formula	case	functional	remark	ΔE_seg from a substitutional site in bulk WSi2 (negative = attractive) [eV]
Ni substituting for Si at the (114)[1-10] symmetric tilt grain boundary in C11b WSi2	substituting for Si 0.2 Å from the boundary plane, one solute atom per 0.82 nm²	r2SCAN meta-GGA	not checked against measurements	-1.98